[PBEsol + spin-orbit coupling] LaYPd4Sn2 intermetallic (P-6m2, #187): energy below which phonons contribute half of the electrical resistivity at 77 K = 9.8 meV
[r2SCAN] Hf3Si2 (P4/mbm): energy below which phonons contribute half of the electrical resistivity at 77 K = 14 meV